Crystal & Space group & Case & Method & Remark & Ionisation energy [eV] \\
\hline
lanthanum yttrium oxide (11-20) & P3m1, No. 156 & 7.6 Å film & BLYP & - & 4.03 \\
Li$_3$AgCl$_3$Br (100) & I4mm, No. 107 & 5.2 Å film & HSE03 & - & 7.21 \\
K$_2$PbSiTe$_4$ (010) & C2/m, No. 12 & 4.2 Å film & WC & - & 4.59 \\
ordered MoTe$_{1.5}$S$_{0.5}$ & Cm, No. 8 & sheet, 3 layers & rVV10 & doubtful & 4.06 \\
InGa$_2$As$_3$ (100) & I-4m2, No. 119 & 4.2 Å film & rVV10 & - & 5.11 \\
InGa$_2$AsSb$_2$ (11-20) & P3m1, No. 156 & 4.4 Å film & r²SCAN+D4 & - & 5.22 \\
Cs$_5$Sr$_2$Sb$_3$ (100) & I4/mmm, No. 139 & 11.7 Å film & AM05 & - & 1.29 \\
CaYAsS & P4/mmm & (110) surface, 11.4 Å film & PBEsol & - & 3.99 \\
ordered GaTe$_{0.5}$Se$_{0.5}$ & - & neutral Te monovacancy (site 3 of 3) in a sheet, 36-atom cell & SCAN & doubtful & 5.49 \\
gallium antimonide & - & (110) film, about 9 Å thick, with As for the outermost Sb & HSE06@PBE & - & 4.97 \\
Al$_2$NP (11-20) & R3m, No. 160 & 6.9 Å film & PBE & - & 5.26 \\
Sb$_3$InGa$_2$Se$_6$Te$_3$ & - & sheet & PBEsol & doubtful & 4.52 \\
ordered Sn$_{0.75}$Ge$_{0.25}$SSe & P3m1, No. 156 & sheet, 2 layers & LDA & doubtful & 6.43 \\
2H-silicon carbide (10-10) & - & 8.0 Å film, hydrogen-capped & HSE06@PBE & - & 5.60 \\
Sn$_2$ZrPtS$_4$Se$_4$ & - & neutral Sn monovacancy in a sheet, 36-atom cell & r²SCAN+rVV10 & - & 6.03 \\
MgZnSe2 & R-3m & (10-10) surface, 7.7 Å film & revPBE+D3(BJ) & - & 4.93 \\